amorphous mixed oxide of indium, gallium and zinc in the atomic proportions 3:2:1, Zn atom (bonded to 5 O at 1.93 to 2.21 Å), melt-quench model no. 1, without defects by LAK on r²SCAN geometries (remark: such values missed their lab check; a learned potential made the glass) → electric quadrupole interaction constant C_Q(⁶⁷Zn) -16.9 MHz
amorphous InGaZnO4, 13 O atoms (those within 4 Å of the defect) at an O vacancy (charge +2; the missing O was bonded to 1 In, 1 Ga and 1 Zn; nearest metals Ga at 2.3 Å, In at 2.5 Å, Zn at 2.7 Å, Ga at 2.7 Å and Ga at 3.2 Å) by DFT (r2SCAN) (remark: not checked against measurements; a learned potential made the glass; without the cell's charged background, about 0.2 eV higher per unit of positive charge) → average initial-state O 1s BE shift vs. the same atoms in the defect-free cell 0.26 eV
silicon (Si), interstitial aluminum (Al_i), charge +1, atom: Si with 4 Si at 2.36 to 2.42 Å and 1 Al at 2.48 Å, 2.5 Å from the defect by r²SCAN ΔSCF (remark: such values missed their lab check; one k-point can split like atoms by about 0.3 eV; the frozen core may make Si's shifts 10 to 20% too large) → Si 2p core-level shift relative to the perfect crystal 0.67 eV, initial-state term of ΔE_B(Si 2p) (defective minus perfect crystal) 0.78 eV, final-state contribution to the Si 2p core-level shift relative to the perfect crystal -0.11 eV
the gas-phase reaction WF6 + SiCl(OSiH3)3 → WClF5 + SiF(OSiH3)3, second reactant: a molecular model of a chloride; surface modeled: silica by CCSD(T)//ωB97X-D3(BJ) (remark: not checked against measurements) → reaction enthalpy ΔH_r (298 K) -17.2 kJ mol⁻¹
antipolar Pbca-HfO2 with 6.25% O-site vacancies that are not charge-compensated, fully relaxed Hf32O60 supercell by HSE06 on r²SCAN+rVV10 geometries (remark: not checked against measurements) → relative energy (polar Pca2_1 phase = 0) -13.3 meV per formula unit
elementary step CHNH2* → CNH2* + H* at the Al/Ir-terminated (110) surface of IrAl by optB88-vdW//rev-vdW-DF2 (remark: not checked against measurements) → ΔE_rxn (species adsorbed separately) -0.21 eV
bare Ru(0001) surface, band of the antisymmetric Mo-F stretch of F bonded to Mo and Ru (one mode per cell) at the reacting site after the step MoF6 → MoF5* + F*, simulation cell of 1.0 nm² by DFT-PBEsol (remark: the product may have lower forms) → average interatomic distance in the bonds that stretch 1.985 Å
α-cristobalite SiO2(101) slab bearing 4.9 NH2 per square nanometer of surface, band of the antisymmetric N-H stretch of NH2 bonded to Si (4 modes per cell) at the reacting site after the step N-H* + HfCl4 → N-HfCl3* + HCl, simulation cell of 1.6 nm² by HSE06-D3(BJ) (remark: one of several forms of this termination; the product may have lower forms) → average interatomic distance in the bonds that stretch 1.011 Å
nickel disilicide (NiSi2) (Fm-3m, No. 225), randomly located carbon interstitial defects (C_i), 12.1 for every 100 atomic sites of the perfect crystal by LDA on PBEsol geometries (remark: the lattice partly rebuilt itself on relaxing; a cell changed shape, which a film might not allow) → g(E_F), electronic density of states per atom at the Fermi level 0.26 states/(eV atom)
ordered Ga0.125Al0.875N (Cm, No. 8), substitutional tungsten on the aluminum site (W_Al), ordered compound, not a random alloy, Wyckoff site 4b, 4 × N at d_avg = 1.89 Å by DD-RSH-CAM → highest stable charge q 3 e, lowest stable defect charge state -2 e
amorphous mixed oxide of indium, gallium and zinc in the atomic proportions 3:1:2, O atom (bonded to 3 In and 1 Ga; 3.79 Å from the defect) at an O vacancy (charge +2; the missing O was bonded to 3 In and 1 Zn; nearest metals Zn at 1.9 Å, In at 1.9 Å, In at 2.6 Å, In at 2.9 Å and In at 3.0 Å) by DFT (r2SCAN) (remark: such values missed their lab check; a learned potential made the glass) → nuclear quadrupole coupling constant C_Q of ¹⁷O 4.11 MHz, electric-field-gradient (EFG) asymmetry η 0.34
amorphous mixed oxide of indium, gallium and zinc in the atomic proportions 1:3:6, O atom (bonded to 1 In, 1 Ga and 2 Zn; 3.09 Å from the defect) at an O vacancy (charge +2; the missing O was bonded to 1 In and 2 Zn; nearest metals In at 2.3 Å, Zn at 2.6 Å, Zn at 2.9 Å, Zn at 2.9 Å and Zn at 3.1 Å) by DFT (r2SCAN) (remark: such values missed their lab check; a learned potential made the glass) → nuclear quadrupole coupling constant C_Q of ¹⁷O -3.17 MHz, electric-field-gradient (EFG) asymmetry η 0.59